DFT results

We ran PBE0 on ScInGaN$_3$ (Cm) and found that its calculated VBM–CBM gap is 3.2 eV.
We ran SevenNet-0 (machine-learned potential) on Sn$_2$GeSiO$_8$ (Cmm2) and found that its lowest zone-center optical phonon frequency (negative if imaginary) is 137.8 cm⁻¹.